[PET-MAD-S 1.6 (machine-learned potential)] Ta5HfC3Si3 [Cm], -2% biaxial strain in the (001) plane: V/N = 13.8 Å³/atom
[LDA] fcc elemental rhodium, at 9 GPa: DOS within ~0.2 eV of E_F = 1.166 states/eV per atom, mean magnitude of the group velocity on the Fermi surface = 6.650 10⁵ m/s